Simulation summary

- OCH3-functionalized α-cristobalite SiO2(101) (4.9 groups/nm²), Cl atom (bonded to C of the surface) of reacted SiCl4 (split into Cl3Si (on O) and CH3Cl (with CH3 from the slab, with no bond to the surface)), 0.61 nm⁻² coverage: r²SCAN+rVV10 (remark: other products may be lower) chlorine–carbon bond distance to the surface 1.79 Å, Δz above the uppermost heavy atom of the adsorbate-free surface 1.0 Å